How well do first-principles methods describe LaIrGe (I41md)?

Superconducting temperature: calculated: isotropic Eliashberg theory in PBEsol 2 K; anisotropic Eliashberg theory in r2SCAN 0.1 K; isotropic Eliashberg theory in r2SCAN 0 K; PBEsol+SOC, by McMillan's formula 0.56 K; DFT-r2SCAN 0 K; PBEsol+SOC, by Allen and Dynes formula 0.57 K; anisotropic Eliashberg theory in PBEsol 2.7 K; PBEsol+SOC 0.48 K | lab: 1.64 K (tI12 (LaPtSi))
Band gap: calculated: r2SCAN+rVV10 0.00 eV; vdW-DF-cx 0.00 eV; AM05 0.00 eV; SCAN+rVV10 0.00 eV; DFT-r2SCAN 0.00 eV; r2SCAN+SOC 0.00 eV; revTPSS 0.00 eV; DFT-HSE06 0.00 eV; DFT-PBEsol 0.00 eV; DFT-PBE 0.00 eV | lab: 0 eV (tI12 (LaPtSi), a metal, no gap)